1. K3B6O10Br [R3m], interstitial Br: r²SCAN with HSE06 band edges ZPL position for electron capture by a center of charge 0 3.69 eV, structural relaxation energy after a defect of charge 0 captures an electron 1.62 eV, mean phonon energy ħω for electron capture at q = 0 46 meV, lower limit on the Huang–Rhys factor for electron capture by a center of charge 0 34.9, classical CC-diagram barrier to nonradiative electron trapping by a defect of charge 0 0.66 eV, emission peak energy for radiative electron capture in charge state 0 2.07 eV
2. indium(III) bromide [R-3, No. 148], sulfur incorporated on the bromine sublattice: r²SCAN+rVV10 with HSE06 band edges ZPL position for electron capture by a center of charge 0 1.94 eV, structural relaxation energy after a defect of charge 0 captures an electron 0.64 eV, mean phonon energy ħω for electron capture at q = 0 23 meV, lower limit on the Huang–Rhys factor for electron capture by a center of charge 0 28.0, classical CC-diagram barrier to nonradiative electron trapping by a defect of charge 0 0.66 eV, emission peak energy for radiative electron capture in charge state 0 1.30 eV
3. CoSbS₃ [Pnma, No. 62], cobalt-on-antimony antisite: r²SCAN with HSE06 band edges ZPL position for electron capture by a center of charge 0 0.55 eV, structural relaxation energy after a defect of charge 0 captures an electron 0.32 eV, mean phonon energy ħω for electron capture at q = 0 19 meV, classical CC-diagram barrier to nonradiative electron trapping by a defect of charge 0 0.04 eV
4. 9R perovskite barium metasilicate, vacant barium site, 6c site (0, 0, 0.21): r²SCAN with HSE06 band edges ZPL position for electron capture by a center of charge -1 4.05 eV, structural relaxation energy after a defect of charge -1 captures an electron 1.29 eV, mean phonon energy ħω for electron capture at q = -1 80 meV, lower limit on the Huang–Rhys factor for electron capture by a center of charge -1 16.2, classical CC-diagram barrier to nonradiative electron trapping by a defect of charge -1 1.47 eV, emission peak energy for radiative electron capture in charge state -1 2.76 eV